First-principles data

| Compound | Symmetry | System | Theory | Remark | Result |
|---|---|---|---|---|---|
| In₆PAs₄Sb | P3m1 | neutral In vacancy (V_{In}) (site 5 of 6), supercell size: 36 atoms | r2SCAN+D3(BJ)-ATM | doubtful | M_tot per cell 0.998 Bohr magnetons; largest atomic spin magnetic moment 0.161 Bohr magnetons |
| BaSrNiMoO₆ | F4̄3m | Co substitutional on Ni (Co_{Ni}), 1-in-4 replacement | PBEsol | doubtful | M_tot per cell 6.97 Bohr magnetons; largest atomic spin magnetic moment 1.557 Bohr magnetons |
| Ga₃Al₂N₄P | Cm | neutral Ga vacancy (V_{Ga}) (site 3 of 3), supercell size: 30 atoms | PBEsol | - | M_tot per cell 0.999 Bohr magnetons |
| LaTaN₂O | Pmc2₁ | neutral Ta vacancy (V_{Ta}), supercell size: 40 atoms | r2SCAN | - | M_tot per cell 5 Bohr magnetons; largest atomic spin magnetic moment 0.927 Bohr magnetons |
| KAuSe | Cmcm | Hg substitutional on Au (Hg_{Au}), 1-in-8 replacement | AM05 | - | M_tot per cell 0.980 Bohr magnetons; largest atomic spin magnetic moment 0.276 Bohr magnetons |
| Na₄UO₅ | I4/m | vanadium substitutional on U, 1-in-4 replacement | TASK | - | M_tot per cell 0.990 Bohr magnetons; largest atomic spin magnetic moment 0.266 Bohr magnetons |
| CsVP₂S₇ | C2 | Ge substitutional on P (Ge_{P}), 1-in-6 replacement | r2SCAN+D3(BJ) | - | M_tot per cell 5 Bohr magnetons; largest atomic spin magnetic moment 1.792 Bohr magnetons |
| fergusonite YNbO4 | C2/c | Sc substituting for Nb, 1 in 4 | vdW-DF-cx | - | M_tot per cell 2 Bohr magnetons; largest atomic spin magnetic moment 0.650 Bohr magnetons |
| beryllium telluride | F4̄3m | Pd substitutional on Be (Pd_{Be}), 1-in-27 replacement | PBEsol+SOC | doubtful: the moment doesn't fit the electron count, so bands are partly filled on this k-mesh | M_tot per cell 0.629 Bohr magnetons; largest atomic spin magnetic moment 0.151 Bohr magnetons; largest orbital moment magnitude on any atom 0.058 Bohr magnetons |
| CuRhF₆ | P3̄1c | O substitutional on F (O_{F}), 2.78% O-doped | r2SCAN | - | M_tot per cell 13 Bohr magnetons; largest atomic spin magnetic moment 1.010 Bohr magnetons |
| Li2Cu2TeO6 | C2/m | neutral Cu vacancy, 33-atom cell | PBEsol | - | M_tot per cell 1 Bohr magnetons; largest atomic spin magnetic moment 0.523 Bohr magnetons |
| BeCd₃Te₄ | I4̄2m | Cu substitutional on Cd (Cu_{Cd}) (site 1 of 2), 1-in-15 replacement | PBEsol | doubtful | M_tot per cell 0.213 Bohr magnetons; largest atomic spin magnetic moment 0.043 Bohr magnetons |
| BeZn₄S₃Te₂ | R3m | Ag substitutional on Zn (Ag_{Zn}) (site 3 of 4), 6.25% Ag-doped | r2SCANh | doubtful: a missing or small moment may come from starting with too little spin, or none | M_tot per cell 0.000 Bohr magnetons; largest atomic spin magnetic moment 0.000 Bohr magnetons |
| wurtzstannite CZGeS | - | Pt substitutional on Cu (Pt_{Cu}), 1-in-8 replacement | r2SCAN+rVV10 | - | M_tot per cell 1 Bohr magnetons; largest atomic spin magnetic moment 0.337 Bohr magnetons |
| technetium(III) chloride | R3̄m | Se substitutional on Cl (Se_{Cl}) (site 2 of 3), 1-in-18 replacement | PBEsol | - | M_tot per cell 1 Bohr magnetons; largest atomic spin magnetic moment 0.248 Bohr magnetons |
| gamma-dimagnesium silicate | - | Ir substitutional on Si (Ir_{Si}), 1-in-4 replacement | r2SCAN | - | M_tot per cell 1 Bohr magnetons; largest atomic spin magnetic moment 0.507 Bohr magnetons |
| Ca₂Sn₃O₈ | C2/m | Ga substitutional on Sn (Ga_{Sn}) (site 1 of 2), 1-in-6 replacement | BEEF-vdW | - | M_tot per cell 0.998 Bohr magnetons; largest atomic spin magnetic moment 0.147 Bohr magnetons |
| SrGa2S4 | Cccm | Sb substituting for S (site 1 of 2), 1 in 32 | optB88-vdW | - | M_tot per cell 1 Bohr magnetons; largest atomic spin magnetic moment 0.612 Bohr magnetons |
| YSc₃In₂N₆ | P2/m | neutral Sc vacancy (V_{Sc}) (site 1 of 2), supercell size: 24 atoms | r2SCAN | - | M_tot per cell 3.002 Bohr magnetons; largest atomic spin magnetic moment 0.342 Bohr magnetons |
| Ga₃Al₃P₄As₂ | Pm | Sn substitutional on As (Sn_{As}) (next to 1 Al and 3 Ga), 1-in-4 replacement | HSE06 | doubtful | M_tot per cell 0.000 Bohr magnetons; largest atomic spin magnetic moment 0.000 Bohr magnetons |
| thortveitite-type indium pyrosilicate | - | Pb substitutional on In (Pb_{In}), 1-in-6 replacement | AM05 | - | M_tot per cell 0.987 Bohr magnetons; largest atomic spin magnetic moment 0.249 Bohr magnetons |
| Cs₂TeOF₄ | Cmcm | Bi substitutional on Te (Bi_{Te}), 1-in-4 replacement | r2SCAN | - | M_tot per cell 1 Bohr magnetons; largest atomic spin magnetic moment 0.887 Bohr magnetons |
| GaAl₃P₃Sb | P3m1 | neutral Ga vacancy (V_{Ga}), supercell size: 32 atoms | WC | doubtful: the moment doesn't fit the electron count, so bands are partly filled on this k-mesh | M_tot per cell 0.872 Bohr magnetons; largest atomic spin magnetic moment 0.493 Bohr magnetons |
| NaBe₄As₃ | P4/mmm | neutral H interstitial defect (Hᵢ), supercell size: 64 atoms | PBEsol | doubtful: the moment doesn't fit the electron count, so bands are partly filled on this k-mesh | M_tot per cell 0.819 Bohr magnetons; largest atomic spin magnetic moment 0.329 Bohr magnetons |